Calculated properties

We ran PBEsol+DMFT on MgFe2O3 (space group C2/m) (at a pressure of 1.5 GPa) (remark: not the ground state) and found that its largest long-lived d-shell local moment in the paramagnetic state is 3.848 μB and its maximum instantaneous local moment of a d shell is 3.867 μB. When Sc4Rh4Te3S (space group P-43m) is calculated with PBEsol+DMFT, the largest long-lived d-shell local moment in the paramagnetic state is 0.020 μB and the maximum instantaneous local moment of a d shell is 1.110 μB. When V4CrFe (space group P4/mmm) is calculated with PBEsol+DMFT, the largest long-lived d-shell local moment in the paramagnetic state is 0.225 μB, the maximum instantaneous local moment of a d shell is 1.927 μB and the quasiparticle mass enhancement factor m*/m_b is 1.280. We ran PBEsol+DMFT on ZrMoSi2 (space group Pmm2) and found that its largest long-lived d-shell local moment in the paramagnetic state is 0.035 μB and its maximum instantaneous local moment of a d shell is 1.738 μB. When La2FeSn (space group R3m) is calculated with PBEsol+DMFT (remark: not the ground state), the largest long-lived d-shell local moment in the paramagnetic state is 2.122 μB and the maximum instantaneous local moment of a d shell is 2.534 μB. We ran PBEsol+DMFT on TaRu2Si (space group P4/mmm) and found that its largest long-lived d-shell local moment in the paramagnetic state is 0.000 μB, its maximum instantaneous local moment of a d shell is 1.452 μB and its quasiparticle mass enhancement factor m*/m_b is 1.065. We ran PBEsol+DMFT on PtPdNi4 (space group F-43m) and found that its largest long-lived d-shell local moment in the paramagnetic state is 0.568 μB, its maximum instantaneous local moment of a d shell is 1.044 μB and its quasiparticle mass enhancement factor m*/m_b is 2.970. When MgCuO2 (space group P4/mmm) is calculated with PBEsol+DMFT, the largest long-lived d-shell local moment in the paramagnetic state is 0.290 μB, the maximum instantaneous local moment of a d shell is 0.820 μB and the quasiparticle mass enhancement factor m*/m_b is 2.544. We ran PBEsol+DMFT on Ba2SrNiO4 (space group C2/c) and found that its largest long-lived d-shell local moment in the paramagnetic state is 1.879 μB and its maximum instantaneous local moment of a d shell is 1.922 μB. We ran PBEsol+DMFT on D03 triiron silicide (-2.4% strain applied along the [110] axis) and found that its largest long-lived d-shell local moment in the paramagnetic state is 2.322 μB and its maximum instantaneous local moment of a d shell is 2.597 μB. We ran PBEsol+DMFT on V2Pt3Zn (space group P4/mmm) (-1.5% strain applied along the [001] axis) and found that its largest long-lived d-shell local moment in the paramagnetic state is 0.431 μB, its maximum instantaneous local moment of a d shell is 1.958 μB and its quasiparticle mass enhancement factor m*/m_b is 1.383. We ran PBEsol+DMFT on FeNi2Ge (space group Fm-3m) and found that its largest long-lived d-shell local moment in the paramagnetic state is 2.477 μB and its maximum instantaneous local moment of a d shell is 2.678 μB. When FeCu3Si6N6 (space group P-31m) is calculated with PBEsol+DMFT, the largest long-lived d-shell local moment in the paramagnetic state is 0.036 μB, the maximum instantaneous local moment of a d shell is 1.395 μB and the quasiparticle mass enhancement factor m*/m_b is 1.002. We ran PBEsol+DMFT on PdPtAuCu2 (space group Cm) and found that its largest long-lived d-shell local moment in the paramagnetic state is 0.017 μB, its maximum instantaneous local moment of a d shell is 0.652 μB and its quasiparticle mass enhancement factor m*/m_b is 1.012. We ran PBEsol+DMFT on Ti2CoAl8 (space group P4/mmm) and found that its largest long-lived d-shell local moment in the paramagnetic state is 0.153 μB, its maximum instantaneous local moment of a d shell is 1.658 μB and its quasiparticle mass enhancement factor m*/m_b is 1.129. When Ti3RuZn4 (space group P4/mmm) is calculated with PBEsol+DMFT, the largest long-lived d-shell local moment in the paramagnetic state is 0.548 μB, the maximum instantaneous local moment of a d shell is 1.801 μB and the quasiparticle mass enhancement factor m*/m_b is 1.313.